Calculated properties

According to DFT-LDA, WMo3Se3Te5 [Pm] (-3% biaxial strain in the (001) plane) has an electronic density of states near the Fermi level (within about 0.4 eV) of 0.320 states/eV per atom.

According to DFT (PBEsol), monoclinic LuLa4Sc3Si4 [C2/m, no. 12] (-1% [001] uniaxial strain) has an electronic density of states near the Fermi level (within about 0.4 eV) of 1.087 states/eV per atom, an energy difference ΔE with respect to the unstrained lattice of 0.907 meV per atom and a longitudinal stress in uniaxial tension (+) or compression (−) of -1.156 GPa.

At the DFT-LDA level, trigonal CSi3 [P3m1, no. 156] (P = 1.5 GPa) shows an electronic density of states near the Fermi level (within about 0.4 eV) of 0.194 states/eV per atom.

According to DFT (PBEsol), orthorhombic NiCu [Pmmn, no. 59] (remark: doubtful) has an electronic density of states near the Fermi level (within about 0.4 eV) of 0.973 states/eV per atom and a spin polarisation near the Fermi level of -25.59 %.

At the DFT-LDA level, monoclinic WTi3O8 [C2/m, no. 12] shows an electronic density of states near the Fermi level (within about 0.4 eV) of 0.470 states/eV per atom and a maximum site-projected spin moment of 0.000 Bohr magnetons.

According to DFT (PBEsol), hexagonal ZrCo6Ge3Si3 [P-6m2, no. 187] has an electronic density of states near the Fermi level (within about 0.4 eV) of 0.684 states/eV per atom.

At the r2SCAN+rVV10 level, tetragonal MnRu2Al [I4/mmm, no. 139] ((001) in-plane biaxial strain of -3%, no out-of-plane cell relaxation) shows an electronic density of states near the Fermi level (within about 0.4 eV) of 0.367 states/eV per atom and a maximum site-projected spin moment of 2.662 Bohr magnetons.

According to PBE+D3(BJ), V2S3Se [P-6m2] (P-6m2 order with 20% unlike pairs) has an electronic density of states near the Fermi level (within about 0.4 eV) of 0.503 states/eV per atom, a spin polarisation near the Fermi level of -14.61 %, a maximum site-projected spin moment of 0.767 Bohr magnetons and a ΔE relative to the P3m1 configuration of 0.192 meV per atom.